Computed values

Calculations on a (100) slab of potassium gold bromide KAuBr3 (thickness ≈ 11 Å, indices referred to the ordered cell, Cl substituted for the outermost Br) with DFT (PBEsol) yield an IP of 5.36 eV.

With r2SCAN+D4, we obtain for fluorite PaO2(111) (d_slab = 12.5 Å) a surface energy per unit area of 1.27 J m⁻².

Calculations on orthorhombic calcium zinc oxide Ca2ZnO3 in Cmc21 with r2SCAN+D3(BJ) yield a computed VBM–CBM gap of 2.99 eV.

Calculations on monoclinic ZrNbS3Te in Cm with r2SCAN+D3(BJ) yield an a-axis lattice constant of 6.176 Å, a lattice parameter b of 3.571 Å, a c-axis length of 12.48 Å, a theoretical density of 4.922 g/cm^3, an average nearest-neighbor distance of 2.571 Å and an average distance from Nb to its 6 nearest neighbors of 2.513 Å.

With MS1, we obtain for Ca2LaInS4 in P2/m a computed VBM–CBM gap of 0.28 eV.

With r2SCAN+rVV10, we obtain for Ag_{W} in orthorhombic intermetallic WPt2 in Immm (substitution level 1/9) a density of electronic states g(E) within roughly 0.4 eV on either side of the Fermi level of 0.544 states/eV per atom.

With hybrid DFT (HSE06), we obtain for a (110) slab of intermetallic GaSnBi (roughly 12 Å in thickness, outermost Ga sites occupied by Al) a computed VBM–CBM gap of 0.00 eV.

Calculations on rhombohedral potassium bismuth selenide KBiSe2(11-20) in R3m (d_slab = 8.4 Å) with hybrid DFT (HSE06) yield an IP of 4.95 eV.

With rVV10, we obtain for monoclinic calcium cadmium iodide Ca2CdI6 in C2/m a volume per atom of 38.9 A^3/atom.

With DFT (PBEsol), we obtain for the (11-20) surface of Ca2TeCl2 in P-3m1 (9.0 Å film) an IP of 4.79 eV.

Calculations on a neutral In vacancy (11-fold site) in LaMnIn5 in P4/mmm (28-atom cell) with PBEsol+DMFT yield a maximum dynamically screened moment of a d shell in the paramagnetic state of 3.469 μ_B and a largest instantaneous d-shell magnetic moment of 3.613 μ_B.

Calculations on a (101) slab of intermetallic NbIr (roughly 9 Å in thickness, outermost Nb sites occupied by Ta) with HISS yield a density of electronic states g(E) within roughly 0.2 eV on either side of the Fermi level of 0.617 states/eV per atom.